Calculated properties

Sn2GeO6 [Pbcn]
functional: the study of doping limits (r2SCAN, against HSE06's band edges)
n-type doping limit below the conduction-band bottom: -1.98 eV
p-type doping limit above the valence-band top: 1.24 eV

β-SnSe [Cmcm]
functional: the study of doping limits (r2SCAN+rVV10, against HSE06's band edges)
n-type doping limit below the conduction-band bottom: -0.05 eV
p-type doping limit above the valence-band top: -0.50 eV

K3Na2Au3Hf4O12 [C2/m]
functional: the study of doping limits (r2SCAN, against HSE06's band edges)
n-type doping limit below the conduction-band bottom: 3.82 eV

monoclinic Mg4O5Ru [C2/m, #12]
functional: the study of doping limits (r2SCAN, against HSE06's band edges)
n-type doping limit below the conduction-band bottom: 3.43 eV

triclinic Al7Sb2Te8 [P1, #1]
functional: the study of doping limits (r2SCAN+rVV10, against HSE06's band edges)
n-type doping limit below the conduction-band bottom: 0.69 eV
p-type doping limit above the valence-band top: 1.14 eV
lower doping limit: 0.69 eV

tetragonal O5Sc2Sr3Te [P4/mmm, #123]
functional: the study of doping limits (r2SCAN, against HSE06's band edges)
n-type doping limit below the conduction-band bottom: 0.42 eV
p-type doping limit above the valence-band top: -0.11 eV
lower doping limit: -0.11 eV

hexagonal N2WZn [P63/mmc, #194]
functional: the study of doping limits (r2SCAN, against HSE06's band edges)
n-type doping limit below the conduction-band bottom: 1.20 eV
p-type doping limit above the valence-band top: -1.06 eV
lower doping limit: -1.06 eV

γ-GaSe [R3m]
functional: the study of doping limits (r2SCAN+rVV10, against HSE06's band edges)
n-type doping limit below the conduction-band bottom: -0.07 eV
p-type doping limit above the valence-band top: -0.84 eV

trigonal N3ScY2 [P-3m1, #164]
functional: the study of doping limits (r2SCAN, against HSE06's band edges)
n-type doping limit below the conduction-band bottom: -2.31 eV
p-type doping limit above the valence-band top: 0.16 eV
higher doping limit: 0.16 eV

orthorhombic Mg2Se2TeZn [Imm2, #44]
functional: the study of doping limits (r2SCAN+rVV10, against HSE06's band edges)
n-type doping limit below the conduction-band bottom: 0.17 eV

hexagonal AsLaOZn [P63mc, #186]
functional: the study of doping limits (r2SCAN, against HSE06's band edges)
n-type doping limit below the conduction-band bottom: 0.16 eV
p-type doping limit above the valence-band top: -0.52 eV

Ag2CuAsS4 [I-4]
functional: the study of doping limits (r2SCAN, against HSE06's band edges)
n-type doping limit below the conduction-band bottom: 0.52 eV
p-type doping limit above the valence-band top: -0.14 eV

Mg2CdZnO4 [I-42m]
functional: the study of doping limits (r2SCAN, against HSE06's band edges)
n-type doping limit below the conduction-band bottom: -1.43 eV
p-type doping limit above the valence-band top: 0.26 eV

MgHgS2 [I-42d]
functional: the study of doping limits (r2SCAN, against HSE06's band edges)
n-type doping limit below the conduction-band bottom: -0.16 eV

triclinic B2Cd2O5 [P-1, #2]
functional: the study of doping limits (r2SCAN, against HSE06's band edges)
n-type doping limit below the conduction-band bottom: 0.31 eV

tetragonal Hg3Se4Zn [I-42m, #121]
functional: the study of doping limits (r2SCAN+rVV10, against HSE06's band edges)
n-type doping limit below the conduction-band bottom: -0.74 eV
p-type doping limit above the valence-band top: -0.13 eV

LiSiSe2 [P-1]
functional: the study of doping limits (r2SCAN, against HSE06's band edges)
n-type doping limit below the conduction-band bottom: 0.74 eV

orthorhombic CdMgNiO4 [Imma, #74]
functional: the study of doping limits (r2SCAN, against HSE06's band edges)
n-type doping limit below the conduction-band bottom: -0.28 eV

tetragonal Ba3O5Ti [P4/ncc, #130]
functional: the study of doping limits (r2SCAN, against HSE06's band edges)
n-type doping limit below the conduction-band bottom: -0.01 eV

monoclinic S3Sn4Te [Pm, #6]
functional: the study of doping limits (r2SCAN+rVV10, against HSE06's band edges)
n-type doping limit below the conduction-band bottom: 0.36 eV

monoclinic Ba6Ge2O [P21/c, #14]
functional: the study of doping limits (r2SCAN, against HSE06's band edges)
n-type doping limit below the conduction-band bottom: -0.35 eV
p-type doping limit above the valence-band top: 0.24 eV

tetragonal AsB2P [P-4m2, #115]
functional: the study of doping limits (r2SCAN+rVV10, against HSE06's band edges)
n-type doping limit below the conduction-band bottom: -0.47 eV
p-type doping limit above the valence-band top: -1.01 eV

orthorhombic O8Sn3Zr [Pmn21, #31]
functional: the study of doping limits (r2SCAN, against HSE06's band edges)
n-type doping limit below the conduction-band bottom: -1.44 eV

tetragonal Ag2AlBO4 [I-4, #82]
functional: the study of doping limits (r2SCAN, against HSE06's band edges)
n-type doping limit below the conduction-band bottom: 0.77 eV
p-type doping limit above the valence-band top: -0.13 eV

monoclinic Cu2InO6ScSe2Sr4 [P21/m, #11]
functional: the study of doping limits (r2SCAN, against HSE06's band edges)
n-type doping limit below the conduction-band bottom: 1.78 eV

tetragonal AsGa2Sb [I-42d, #122]
functional: the study of doping limits (r2SCAN+rVV10, against HSE06's band edges)
n-type doping limit below the conduction-band bottom: -0.18 eV
p-type doping limit above the valence-band top: -0.86 eV

orthorhombic BiS3Sb [Pnma, #62]
functional: the study of doping limits (r2SCAN+rVV10, against HSE06's band edges)
n-type doping limit below the conduction-band bottom: 0.08 eV
p-type doping limit above the valence-band top: 0.49 eV

tetragonal AsLi4Na2Sb [I41/amd, #141]
functional: the study of doping limits (r2SCAN, against HSE06's band edges)
n-type doping limit below the conduction-band bottom: 0.49 eV

orthorhombic Ag2O4Se [Fddd, #70]
functional: the study of doping limits (r2SCAN, against HSE06's band edges)
n-type doping limit below the conduction-band bottom: 0.20 eV

triclinic Ge2Li3S8Y7 [P-1, #2]
functional: the study of doping limits (r2SCAN, against HSE06's band edges)
n-type doping limit below the conduction-band bottom: -0.92 eV

monoclinic Na2O3Sn [C2/c, #15]
functional: the study of doping limits (r2SCAN, against HSE06's band edges)
n-type doping limit below the conduction-band bottom: -0.53 eV

rhombohedral CdIn4Sb4Se [R3m, #160]
functional: the study of doping limits (r2SCAN+rVV10, against HSE06's band edges)
n-type doping limit below the conduction-band bottom: -0.36 eV
p-type doping limit above the valence-band top: -0.18 eV